Computed values

With GGA-PBEsol, we obtain for rhombohedral TlAlSSe (112̄0) in R3m (thickness t = 5.5 Å) an EA of 3.4 eV. Calculations on a two-dimensional crystal of monoclinic NbWS₄ in Cm (2 monolayers) with DFT-LDA yield a density of states within about 0.2 eV of the Fermi energy of 0.448 states/eV per atom.